Computed values

Task: estimate the r2SCAN meta-GGA result for the CaPdPb(112̄1) surface (P6̄2m) (remark: on the PdPb side of (11−21), S next to Ca, H to Pd).
Answer: dissociation barrier of adsorbed H₂S (r2SCAN) 0.08 eV and transition-state (TS) energy for H₂S splitting at the r2SCAN level -0.483 eV